Simulation summary

Ba2PtH4(103) surface (I4/mmm) by r2SCAN+rVV10 => surface energy per unit area 0.6 J/m^2
Ti13Pt19N6(210) surface (Pm-3m) by DFT (r2SCAN) => surface energy per unit area 2.0 J/m^2
Th5Ni2Sb4Te4 (I-4) by hybrid DFT (HSE06) => theoretical direct band gap 0.42 eV, theoretical Eg^SOC 0.27 eV
Ta3V2Si3B (P63/mcm), Cu as a dilute alloying solute by DFT (r2SCAN) => copper heat of solution 0.58 eV, heat of solution of copper at its solubility limit 0.60 eV, lattice volume change per dissolved copper atom 0.2 Å³, change in heat of solution ΔH_sol on going from the elemental reference to saturation 0.02 eV
Sr2Zr3N5 (P21/m) by DFT (PBEsol) => ΔHf -1.5 eV/atom
CsAsSeS5 (Pmn21) by r2SCAN+rVV10 => average surface energy γ_avg of the Wulff particle 0.17 J/m^2, flatness of the crystal's equilibrium form 1.07
RbNa2Al4Hf6N13 (P-3m1) by r2SCAN+rVV10 => density 7.77 g/cc, E_compound − E_competing phases 48 meV per atom, E_coh per atom 6.27 eV/atom
W2Re(11-2) surface (C2/m) by DFT (r2SCAN) => surface energy per unit area 3.4 J/m^2